HSE06 on r²SCAN geometries gives an O atom (bonded to 2 In and 1 Ga at 1.82 to 2.06 Å) in amorphous indium gallium oxide with an atomic In:Ga ratio of 2:1 (quenched structure 7, no defects) (remark: such values missed their lab check; a learned potential made the glass) a ¹⁷O NMR quadrupolar coupling parameter C_Q of 5.01 MHz.

HSE06 predicts that Li on Ga's site next to Sn on Ga's site in beta-Ga2O3 [C2/m] (charge +1, spin 1, on the Ga site with 4 O at a mean 1.84 Å and the Ga site with 6 O at a mean 2.00 Å, about Cs symmetry, nucleus: Li with 4 O at 1.83 to 1.93 Å, part of the defect, 1.93 Å from the atom with the most spin) has a smallest-magnitude principal component of the ⁷Li HFC tensor of -0.98 MHz, an intermediate-magnitude principal value of the ⁷Li hyperfine tensor of -3.45 MHz and a largest-magnitude principal value of the ⁷Li hyperfine tensor of -5.99 MHz.

B2GP-PLYP-D3(BJ)//ωB97X-D3(BJ) gives gaseous Ti(CH2Ph)Cl3 (name: (benzyl)trichlorotitanium) (remark: not checked against measurements) a first vertical ionization energy of 8.56 eV, an adiabatic ionization energy (AIE) of 8.17 eV, an electron affinity (vertical) of 1.70 eV, an AEA of 2.21 eV and a vertical detachment energy of the anion of 2.54 eV.

HSE06 predicts that a Sn–Ta defect pair (Sn$_{\mathrm{Hf}}$–Ta$_{\mathrm{Hf}}$) in baddeleyite-type HfO$_2$ (charge 0, spin 1/2, about C1 symmetry, nucleus: Ta with 7 O at 1.92 to 2.21 Å, part of the defect, 3.45 Å from the atom with the most spin) (remark: this charge is never the stable one) has a spin density integrated over the atom's Voronoi cell of 0.087 electrons, a net s-electron spin within the atom's projector augmented-wave sphere of 0.013 electrons, a d-projected spin magnetization within the atom's PAW sphere of 0.090 electrons and a f-electron spin density integrated over the atomic PAW sphere of 0.001 electrons.

LAK on r²SCAN geometries predicts that an O atom (bonded to 3 Ga; 2.66 Å from the defect) (the lower in coupling of 2 such) at an O vacancy holding two H (charge 0; as two H on metals; the missing O was bonded to 3 Ga; nearest metals Ga at 1.7 Å, Ga at 1.9 Å, Ga at 2.3 Å, Ga at 3.3 Å and Ga at 3.4 Å) in amorphous gallium zinc oxide with an atomic Ga:Zn ratio of 5:1 (remark: such values missed their lab check; a learned potential made the glass) has a ¹⁷O NMR quadrupolar coupling parameter C_Q of 3.82 MHz.

LAK on r²SCAN geometries gives InAlP2 (P-4m2) with Se on 1.56% of the P sites (3.4×10²⁰ cm⁻³) (ordered alloy, periodic array of neutral dopants, at the undoped r2SCAN lattice, no spin-orbit coupling) (remark: not checked against measurements) a conduction band edge shift ΔE$_c$ on doping (lowest split level) of -0.089 eV, a spectral weight of the lowest level of the split conduction band edge of 43 %, a ΔE$_C$ on doping, 2nd-lowest sublevel of the split edge of 0.009 eV and a spectral weight (split conduction band edge, 2nd-lowest level) of 50 %.

r2SCAN predicts that interstitial H near the interface of amorphous Y2O3 on amorphous SiO2 (3.7 Å into the amorphous Y2O3 from interface 1, bonded to 1 O at charge +1, bonded to 3 Y at charge -1, Fermi level at the VBM of amorphous Y2O3, against H2 molecules) (remark: one site in one model; includes a wider rearrangement of the stack; its depth differs with its charge; not checked against measurements) has a ΔH$_f$ (q = -1) of 2.57 eV.

r²SCAN + harmonic transition-state theory gives a regular O atom near the interface of amorphous SiO2 on rutile SnO2(101) (1.9 Å into the amorphous SiO2 from interface 1, total charge +1, reaction: O-H → H on another O, sought towards the channel's middle) (remark: one path at one site in one model; a route with other bond changes is lower; only H's modes are counted; no tunnelling; not checked against measurements) a forward kinetic isotope effect, k$_H$/k$_D$, at 125 °C of 3.1, a forward kinetic isotope effect, k$_H$/k$_D$, at 400 °C of 2.1, a factor by which the reverse reaction is faster with hydrogen than with deuterium at 125 °C of 3.5 and a factor by which the reverse reaction is faster with hydrogen than with deuterium at 400 °C of 2.2.

r2SCAN predicts that an O atom (bonded to 4 In at 2.12 to 2.26 Å) in non-crystalline In–Ga–Zn oxide with [In]:[Ga]:[Zn] = 10:1:1 (quenched structure 7, no defects) (remark: such values missed their lab check; a learned potential made the glass) has a ¹⁷O NMR quadrupolar coupling parameter C_Q of 1.80 MHz and an asymmetry parameter of the nuclear quadrupole interaction of 0.30.

rev-vdW-DF2 gives the transition state for diffusion of O into the Ni-terminated δ-Ni2Si(100) surface (axes b < a < c, the most weakly bound atom of an adsorbed layer of 9.6 O atoms/nm² (5 per cell), with the others left on the surface, between its most stable site on the surface and that up to 2.15 Å deep) (remark: magnetic, but relaxed without spin; the highest saddle may be that of a move along the surface; the saddle leads to a state with another adatom moved) a maximum host-atom displacement induced by all O atoms in the cell of 1.09 Å and a host-lattice strain energy per cell due to all O atoms of 3.01 eV.

PBE0-D3(BJ)/SMD//B3LYP-D4 gives the BF$_2$-OSi(OH)$_3$ + H$_2$F$_3$⁻ reaction in water (B–O cleavage, borosilicate glass cluster model) (3 additional explicit water molecules, 1 M etchant, associative mechanism) (remark: this method missed its lab check; the change with temperature is unreliable) a per-bond log10 TST rate (rate in s⁻¹) for 1 M etchant at T = 80 °C of -0.3.

PBEsol gives the band of the scissor of NH2 bonded to Hf (mixed with the scissor of NH2 bonded to Hf and Si; 2 modes per cell) at the reacting site after the step N-HfCl(NH2)2* + NH3 → N-Hf(NH2)3* + HCl (earlier: HfCl4 binds at N-H and loses Cl as HCl, then NH3 replaces the grafted group's Cl with NH2, releasing HCl (twice)) on β-Si$_3$N$_4$(0001) with NH$_2$ and NH coverages of 6.0 and 6.0 nm⁻² (cell covering 1.5 square nanometres) (remark: not checked against measurements; the product may have lower forms) an I$_{IR}$ per cell (E ⊥ surface) of 10 km/mol.

ωB97M-V/SMD//B3LYP-D4 with no outer waters gives aqueous-phase [Ga(C$_6$H$_5$N$_3$)$_2$(H$_2$O)$_4$]3+ (octahedral, singlet, ligand bound by 2 ring N, protonated at ring N ×2; ligand, in any protonation state: benzotriazole) a net atomic charge of gallium from intrinsic atomic orbitals of 1.31 e, a mean intrinsic atomic orbital charge per benzotriazole ligand of 0.35 e, an average IAO charge per water ligand of 0.25 e and an intrinsic atomic orbital (IAO) charge of the most positive hydrogen of 0.456 e.

r2SCAN gives crystalline GaP (F-43m) containing 6.25 Mg_Ga impurities per hundred Ga sites (1.5×10²¹ cm⁻³) (neutral dopants on a regular lattice, r2SCAN cell of the dopant-free crystal, SOC off) (remark: the same calculation in HSE06 missed its lab check) a theoretical shift in bandgap energy from the undoped to the doped crystal (host-like band edges) of 0.012 eV.

RPBE//rev-vdW-DF2 predicts that the loss of one H atom from adsorbed N$_2$H$_4$ to the Rh(211) surface, leaving NH$_2$NH* and H*, at a chlorine precoverage of 5.6 atoms per nm² (1.07 nm² of surface per periodic cell) (remark: not checked against measurements) has a reaction energy at infinite separation of the adsorbed species of 0.51 eV.

LAK on r²SCAN geometries predicts that an O atom (neighbours Ga at 1.82 Å (which has 4 O), Ga at 1.86 Å (4 O), Zn at 1.96 Å (4 O); 3.9 Å from the defect) at an O vacancy with one H 2.3 Å away (charge -1; as H on metal; the missing O was bonded to 2 Ga and 1 Zn; the metals nearest to the vacant site are Zn at 1.2 Å, Ga at 1.7 Å, Ga at 2.5 Å, Ga at 3.0 Å and Ga at 3.1 Å) in amorphous Ga-Zn oxide (Ga:Zn = 2:1) (remark: such values missed their lab check; a learned potential made the glass; metals trap two of the electrons) has a ¹⁷O NMR quadrupolar coupling parameter C_Q of 3.66 MHz and an asymmetry parameter of the nuclear quadrupole interaction of 0.44.

LC-ωPBE-D3(BJ)/SMD//B3LYP-D4 gives the aqueous cleavage of the Si-Si bond of Si(SiH3)(OH)2-SiH3 (a cluster model of silicon) by water (4 further explicit waters, in pure water, direct path with no adduct) (remark: this method missed its lab check; in ωB97M-V/SMD it lies below a neighboring minimum, so is no barrier from that side) a G$_{rel}$ of the 2nd TS (H transfer, 25 °C, reference: reactants at infinite separation) of 83.4 kJ mol⁻¹.

harmonic transition-state theory on RPBE//rev-vdW-DF2 predicts that the reaction SiH2I2* → SiH2I* + I* on Ni/Si-terminated NiSi(111) precovered with 1.9 (EtCp) per nm² (1.54 nm² cell) (remark: the reactant is unbound in this method, so this means little) has a log10 of the forward rate coefficient in s⁻¹ at 200 °C of 12.2, a log10 of the forward rate coefficient in s⁻¹ at 300 °C of 12.2 and a log10 of the forward rate coefficient in s⁻¹ at 400 °C of 12.2.

r2SCAN predicts that Cr replacing Al (Cr$_{\mathrm{Al}}$) in rhombohedral LaAlO$_3$ (ground-state structure at each charge state q) (remark: rough, as the host's stress is far from linear; the supercell may bias an open shell's anisotropy; not checked against measurements) has a minimum principal component of the elastic dipole tensor for q = 0 (positive = expansive) of 4.7 eV, an intermediate eigenvalue of the elastic dipole tensor in charge state 0 (positive for lattice expansion) of 5.8 eV and a maximum eigenvalue of the elastic dipole tensor P$_{ij}$ for q = 0 (positive = expansive) of 5.8 eV.

harmonic transition-state theory on rev-vdW-DF2 gives the reaction Ru(Me-amd)2(CO)2* → Ru(CH3NC(CH3)NCH2)(Me-amd)(CO)2* + H* on Ru(0001) precovered with 3.8 NH per nm² (1.59 nm² cell, Me-amd: N,N'-dimethylacetamidinate) (remark: this method missed its lab check on clean surfaces' barriers; may be too fast, as any rise to the separated fragments isn't counted) a log10 of the forward rate coefficient in s⁻¹ at 200 °C of 8.9, a log10 of the forward rate coefficient in s⁻¹ at 300 °C of 9.6, a log10 of the forward rate coefficient in s⁻¹ at 400 °C of 10.1 and a log10 of the reactive sticking probability at 300 °C, assuming no blocking by the layer of 0.0.

r²SCAN+rVV10 predicts that interstitial N at the coincidence interface of Si-terminated CoSi2(111) with two sheets of graphene (1 solute per 1.10 nm², 3:7 surface-cell coincidence, twist 10.9°, graphene strain 0.1% and 0.1%) (remark: not checked against measurements; an idealized interface, with no sites tried inside the graphene) has a segregation energy from its most stable form, which pushes one Co off its site into an interstice, in bulk CoSi2 (negative if bound) (most stable site) of -1.18 eV.

HSE06 gives Os replacing Ti (Os$_{\mathrm{Ti}}$) in rutile (TiO$_2$) (charge +2, spin 1, about C2h symmetry, nucleus: Ti with 6 O at 1.92 to 2.01 Å, 3.6 Å from the atom with the most spin, mean of 2 alike) (remark: hardly checked against measurements for such a metal) a smallest-magnitude principal value of the ⁴⁷Ti hyperfine tensor of -0.85 MHz, a ⁴⁷Ti principal hyperfine coupling constant (intermediate in magnitude) of -0.93 MHz, a principal titanium-47 hyperfine parameter of greatest magnitude of -1.51 MHz and a core spin-polarisation contribution to the ⁴⁷Ti Fermi contact term of 0.20 MHz.

HSE06 gives a Ga–C defect pair (Ga$_{\mathrm{Si}}$–C$_{\mathrm{i}}$) in 4H-SiC [P6$_3$mc, hexagonal] (ground-state structure at each charge state q) (remark: not checked against measurements) a lowest principal elastic dipole moment at charge -1 and E$_F$ = E$_v$ (positive sign: defect expands the lattice) of 13.3 eV, an intermediate principal value of the force dipole tensor (elastic dipole, positive for dilation of the crystal) in the -1 charge state, E$_F$ at the valence band top of 22.1 eV and a largest principal elastic dipole component, q = -1, Fermi level referenced to and set at the VBM (positive sign for lattice dilation) of 30.1 eV.

HISS gives an O vacancy holding one H in amorphous In-Sb oxide (In:Sb = 5:1) (6 sampled sites that can trap electrons, Fermi level at the conduction band minimum) (remark: a learned potential made the glass; not checked against measurements) a percentage of sites favoring the +1 charge state energetically of 100 %.

PW6B95-D3(BJ)//ωB97X-D3(BJ) gives the gas-phase reaction Ta(CH$_3$)$_3$Cl$_2$ + HBr → Ta(CH$_3$)$_3$BrCl + HCl (remark: the same calculation in ωB97M-V missed its lab check on transition metals' reaction enthalpies) a ΔH$_{rxn}$ at 298 K of 3.5 kJ mol⁻¹.

LAK ΔSCF on r²SCAN geometries gives an In atom (with a share of the trapped electrons; neighbours O at 2.10, 2.11 and 2.13 Å; nearest metal In at 2.76 Å; 1.49 Å from the defect) at an O vacancy with one H 3.4 Å away (charge -1; as H on metal; the missing O was bonded to 3 In and 1 Ga; the metals nearest to the vacant site are In at 1.5 Å, In at 2.0 Å, Ga at 2.2 Å, In at 3.3 Å and Ga at 3.6 Å) in amorphous indium gallium oxide with an atomic In:Ga ratio of 1:1 (remark: not checked against measurements; a learned potential made the glass; metals trap two of the electrons, and in HSE06 such forms are almost never as stable as charge +1; without the cell's charged background, about 0.2 eV higher per unit of positive charge) a ΔE$_B$(In 3d) with respect to the pristine-film In average of -0.28 eV.

r²SCAN+rVV10 gives HfO$_2$ in the antipolar Pbca structure, dual-substituted on the cation sublattice with 3.12% Y and 3.12% P (zero stress, one Hf$_{30}$YPO$_{64}$ special quasirandom structure (SQS)) (remark: not checked against measurements) a smallest of the three pseudocubic lattice parameters of 4.998 Å, a b$_{pc}$ (a$_{pc}$ ≤ b$_{pc}$ ≤ c$_{pc}$) of 5.074 Å and a length of the longest pseudocubic cell edge of 5.239 Å.

optB88-vdW//rev-vdW-DF2 gives adsorbed CH$_3$ on Mo(321) with preadsorbed C$_6$H$_6$ at 1.2 per nm² (1.67 nm² of surface per periodic cell) (remark: the same calculation in rev-vdW-DF2 missed its lab check on clean surfaces) a ΔE$_{ads}$ (negative for stable adsorption) of -2.73 eV.

harmonic transition-state theory on optB88-vdW//rev-vdW-DF2 gives the reaction SiH4* → SiH3* + H* on Si-terminated CoSi2(111) precovered with 2.7 Me-amd per nm² (1.49 nm² cell, Me-amd: N,N'-dimethylacetamidinate) (remark: the same calculation in rev-vdW-DF2 missed its lab check on clean surfaces' barriers; the layer rearranges into a lower form than its reference; the layer has a lower arrangement that the search missed; counts from the reactant's rearranged layer) a log10 of the forward rate coefficient in s⁻¹ at 200 °C of 1.6, a log10 of the forward rate coefficient in s⁻¹ at 300 °C of 3.3, a log10 of the forward rate coefficient in s⁻¹ at 400 °C of 4.5 and a base-10 logarithm of the per-site reverse rate constant in s⁻¹ at 300 °C and unit coverages of -3.3.

r2SCAN gives a La–Y defect pair (La$_{\mathrm{Zr}}$–Y$_{\mathrm{Zr}}$) in baddeleyite (ZrO$_2$) (defect charge of 0) (remark: such values missed their lab check) a defect-induced change in the 1s binding energy of one oxygen atom 1.4 Å from the center of the defect (initial-state model, relative to the perfect crystal) of 3.14 eV, a defect-induced change in the 1s binding energy of one oxygen atom 2.0 Å from the center of the defect (initial-state model, relative to the perfect crystal) of -0.05 eV, a defect-induced change in the 1s binding energy of one oxygen atom 2.2 Å from the center of the defect (initial-state model, relative to the perfect crystal) of -0.12 eV, an O 1s binding energy shift from the defect-free crystal in the initial-state approximation, for one atom 2.7 Å from the defect centre (lower value of 2 site types at this distance) of -0.16 eV, an initial-state O 1s core-level binding energy shift relative to the pristine crystal for an atom 2.7 Å from the defect center (higher value of 2 inequivalent site types at that distance) of 3.06 eV and an initial-state O 1s core-level binding energy shift relative to the pristine crystal, averaged over 2 atoms at 3.2 Å from the defect center (lower value of 2 inequivalent site types at that distance) of -0.30 eV.

LAK on r²SCAN geometries gives an In atom (bonded to 6 O; 3.42 Å from the defect) at an O vacancy holding two H (charge 0; as two H on metals; the missing O was bonded to 2 In and 2 Ga; nearest metals Ga at 1.6 Å, Ga at 1.9 Å, In at 2.9 Å, In at 3.4 Å and In at 3.5 Å) in amorphous In-Ga-Zn oxide (In:Ga:Zn = 3:2:1) (remark: such values missed their lab check, which had only other elements; a learned potential made the glass; includes a lasting rearrangement of the glass) a ¹¹⁵In nuclear quadrupole coupling constant (C_Q) of -158 MHz.

optB88-vdW//rev-vdW-DF2 predicts that the reaction HCN* → CN* + H* on Si-terminated Mo3Si(110) precovered with 17.7 Si per nm² (1.35 nm² cell) (remark: the same calculation in rev-vdW-DF2 missed its lab check on clean surfaces' barriers; the surface itself rearranges; the search may have missed a lower arrangement of the layer; the saddle is mainly another motion than the bond's breaking) has an activation barrier relative to the adsorbed reactant of 1.49 eV and an energy of the activated complex relative to the reactant in the gas phase of 0.05 eV.